Simulation summary

SiH₃N(CH₃)₂ + In(CH₃)₃ → SiH₂(CH₃)(N(CH₃)₂) + InH(CH₃)₂ (ligand exchange, gas phase) by transition-state theory with Eckart tunneling on PBE0-D3(BJ)//ωB97X-D3(BJ) (remark: not checked against measurements) → log10 of the high-pressure-limit rate constant (cm³ molecule⁻¹ s⁻¹) at 100 °C -27.3, log10 of the high-pressure-limit rate constant (cm³ molecule⁻¹ s⁻¹) at 200 °C -25.0, log10 of the high-pressure-limit rate constant (cm³ molecule⁻¹ s⁻¹) at 300 °C -23.5, log10 of the high-pressure-limit rate constant (cm³ molecule⁻¹ s⁻¹) at 400 °C -22.4
gas-phase NiCl₂ + HN(CH₃)₂ ⟶ Ni(N(CH₃)₂)Cl + HCl by transition-state theory with Eckart tunneling on PW6B95-D3(BJ)//ωB97X-D3(BJ) (remark: the same calculation in ωB97M-V missed its lab check on rates; the pair may be trapped as a complex) → log10 of the high-pressure-limit rate constant (cm³ molecule⁻¹ s⁻¹) at 100 °C -20.2, log10 of the high-pressure-limit rate constant (cm³ molecule⁻¹ s⁻¹) at 200 °C -18.7, log10 of the high-pressure-limit rate constant (cm³ molecule⁻¹ s⁻¹) at 300 °C -17.6, log10 of the high-pressure-limit rate constant (cm³ molecule⁻¹ s⁻¹) at 400 °C -16.9
gas-phase reaction TaH₂Cl₃ + H₂ → TaH₃Cl₂ + HCl by transition-state theory with Eckart tunneling on ωB97M-V//ωB97X-D3(BJ) (remark: this method missed its lab check on rates) → log10 of the high-pressure-limit rate constant (cm³ molecule⁻¹ s⁻¹) at 100 °C -29.3, log10 of the high-pressure-limit rate constant (cm³ molecule⁻¹ s⁻¹) at 200 °C -25.5, log10 of the high-pressure-limit rate constant (cm³ molecule⁻¹ s⁻¹) at 300 °C -23.0, log10 of the high-pressure-limit rate constant (cm³ molecule⁻¹ s⁻¹) at 400 °C -21.2
gas-phase ligand exchange MoCp2Cl2 + BH3 → MoHCp2Cl + BH2Cl by transition-state theory with Eckart tunneling on PW6B95-D3(BJ)//ωB97X-D3(BJ) (remark: not checked against measurements) → log10 of the high-pressure-limit rate constant (cm³ molecule⁻¹ s⁻¹) at 100 °C -19.2, log10 of the high-pressure-limit rate constant (cm³ molecule⁻¹ s⁻¹) at 200 °C -18.1, log10 of the high-pressure-limit rate constant (cm³ molecule⁻¹ s⁻¹) at 300 °C -17.3, log10 of the high-pressure-limit rate constant (cm³ molecule⁻¹ s⁻¹) at 400 °C -16.8
the gas-phase protolysis WCl4I + HI → WCl3I2 + HCl by transition-state theory with Eckart tunneling on PW6B95-D3(BJ)//ωB97X-D3(BJ) (remark: the same calculation in ωB97M-V missed its lab check on rates; strong spin-orbit coupling is left out) → log10 of the high-pressure-limit rate constant (cm³ molecule⁻¹ s⁻¹) at 100 °C -15.8, log10 of the high-pressure-limit rate constant (cm³ molecule⁻¹ s⁻¹) at 200 °C -15.3, log10 of the high-pressure-limit rate constant (cm³ molecule⁻¹ s⁻¹) at 300 °C -15.0, log10 of the high-pressure-limit rate constant (cm³ molecule⁻¹ s⁻¹) at 400 °C -14.7
gas-phase protolysis WH2Cp2 + H2O2 → WH(OOH)Cp2 + H2 by transition-state theory with Eckart tunneling on r²SCAN-D4//ωB97X-D3(BJ) (remark: the same calculation in ωB97M-V missed its lab check on rates) → log10 of the high-pressure-limit rate constant (cm³ molecule⁻¹ s⁻¹) at 100 °C -37.9, log10 of the high-pressure-limit rate constant (cm³ molecule⁻¹ s⁻¹) at 200 °C -32.8, log10 of the high-pressure-limit rate constant (cm³ molecule⁻¹ s⁻¹) at 300 °C -29.4, log10 of the high-pressure-limit rate constant (cm³ molecule⁻¹ s⁻¹) at 400 °C -27.0
gas-phase ligand exchange NiH(tmeda)Cl + BH3 → NiH2(tmeda) + BH2Cl, tmeda: tetramethylethylenediamine by transition-state theory with Eckart tunneling on ωB97M-V//ωB97X-D3(BJ) (remark: not checked against measurements; in ωB97M-V at 300 °C it's limited by the products' separation, so only an upper bound; a ground state's spin is unsure; needs a change of spin, so may be far slower; overstated, as the saddle lies below the reactants; the pair may be trapped as a complex) → log10 k_HPL (triplet pathway, T = 100 °C, k in cm³/molecule/s) -16.6, log10 k_HPL (triplet pathway, T = 200 °C, k in cm³/molecule/s) -15.1, log10 k_HPL (triplet pathway, T = 300 °C, k in cm³/molecule/s) -14.1, log10 k_HPL (triplet pathway, T = 400 °C, k in cm³/molecule/s) -13.4
gas-phase reaction TaClI₄ + HCl → TaCl₂I₃ + HI by transition-state theory with Eckart tunneling on PBE0-D3(BJ)//ωB97X-D3(BJ) (remark: the same calculation in ωB97M-V missed its lab check on rates) → log10 of the high-pressure-limit rate constant (cm³ molecule⁻¹ s⁻¹) at 100 °C -14.5, log10 of the high-pressure-limit rate constant (cm³ molecule⁻¹ s⁻¹) at 200 °C -14.2, log10 of the high-pressure-limit rate constant (cm³ molecule⁻¹ s⁻¹) at 300 °C -14.0, log10 of the high-pressure-limit rate constant (cm³ molecule⁻¹ s⁻¹) at 400 °C -13.8
gas-phase reaction Ru(C2H5)Cp(CO)2 + Si(CH3)(OSiH3)3 → Ru(CH3)Cp(CO)2 + Si(OSiH3)3(CH2CH3), second reactant: a molecular model of a methyl; surface modeled: a low-k organosilicate by transition-state theory with Eckart tunneling on PW6B95-D3(BJ)//ωB97X-D3(BJ) (remark: not checked against measurements; part of the path wasn't followed, so the barrier may be higher; another path may be far faster) → log10 of the high-pressure-limit rate constant (cm³ molecule⁻¹ s⁻¹) at 100 °C -56.6, log10 of the high-pressure-limit rate constant (cm³ molecule⁻¹ s⁻¹) at 200 °C -48.3, log10 of the high-pressure-limit rate constant (cm³ molecule⁻¹ s⁻¹) at 300 °C -42.9, log10 of the high-pressure-limit rate constant (cm³ molecule⁻¹ s⁻¹) at 400 °C -39.0
the gas-phase ligand exchange SnCl2 + GeH4 → SnHCl + GeH3Cl by transition-state theory with Eckart tunneling on ωB97M-V//ωB97X-D3(BJ) (remark: not checked against measurements) → log10 of the high-pressure-limit rate constant (cm³ molecule⁻¹ s⁻¹) at 100 °C -26.9, log10 of the high-pressure-limit rate constant (cm³ molecule⁻¹ s⁻¹) at 200 °C -24.0, log10 of the high-pressure-limit rate constant (cm³ molecule⁻¹ s⁻¹) at 300 °C -22.1, log10 of the high-pressure-limit rate constant (cm³ molecule⁻¹ s⁻¹) at 400 °C -20.7
abstraction NbF₅(g) + GeH₃(g) → NbF₄(g) + GeH₃F(g) by transition-state theory with Eckart tunneling on CCSD(T)//ωB97X-D3(BJ) (remark: not checked against measurements; its basis overbinds saddles with such heavy atoms, so the barrier is probably too low) → log10 of the high-pressure-limit rate constant (cm³ molecule⁻¹ s⁻¹) at 100 °C -16.7, log10 of the high-pressure-limit rate constant (cm³ molecule⁻¹ s⁻¹) at 200 °C -16.0, log10 of the high-pressure-limit rate constant (cm³ molecule⁻¹ s⁻¹) at 300 °C -15.5, log10 of the high-pressure-limit rate constant (cm³ molecule⁻¹ s⁻¹) at 400 °C -15.2
gas-phase protolysis WHCp2Cl + HCl → WCp2Cl2 + H2 by transition-state theory with Eckart tunneling on PBE0-D3(BJ)//ωB97X-D3(BJ) (remark: the same calculation in ωB97M-V missed its lab check on rates) → log10 of the high-pressure-limit rate constant (cm³ molecule⁻¹ s⁻¹) at 100 °C -32.9, log10 of the high-pressure-limit rate constant (cm³ molecule⁻¹ s⁻¹) at 200 °C -28.6, log10 of the high-pressure-limit rate constant (cm³ molecule⁻¹ s⁻¹) at 300 °C -25.8, log10 of the high-pressure-limit rate constant (cm³ molecule⁻¹ s⁻¹) at 400 °C -23.8